{"formula": "EuAlF5", "sg": "Immm", "xc": "DFT (r2SCAN)", "calculated smallest direct band-gap energy E_g,dir [eV]": 0.81}